DFT results

We ran optB88-vdW//r2SCAN+rVV10 on the reaction C6H13F3NSi* → C3H4F3* + C3H9NSi* at a full inhibitor layer of (dimethylamino)dimethyl(3,3,3-trifluoropropyl)silane (bound by SiMe2(C2H4CF3)(NMe2) → SiC6H13NF3* + CH3*; 1.3 per nm²) on bare W(110) slab (surface cell area 1.48 nm²) (remark: r2SCAN+rVV10 missed its lab check on layers' densities and losses; the products may lie far above their lowest places) and found that its reaction energy before product desorption is 0.14 eV.
We ran transition-state theory on ωB97M-V//r2SCAN+rVV10 on bis(hexafluoroacetylacetonato)copper adsorbed on a full inhibitor layer of (dimethylamino)trimethylsilane (bound by SiMe3(NMe2) + H* → SiC3H9* + C2H7N; 2.8 per nm²), less one molecule per cell, on amorphous SiO₂ with 4.1 OH per 100 Å² of surface (surface cell area 1.45 nm²) (remark: not checked against measurements; one patch of a glass that a learned potential made; the slab has a lower form; with estimated vibrations) and found that its activation energy of non-dissociative desorption at 250 °C (Arrhenius) is 0.91 eV, its 150 °C rate constant for desorption as the intact molecule, as log10(k/s⁻¹) is 7.6, its 250 °C rate constant for desorption as the intact molecule, as log10(k/s⁻¹) is 9.7 and its 350 °C rate constant for desorption as the intact molecule, as log10(k/s⁻¹) is 11.1.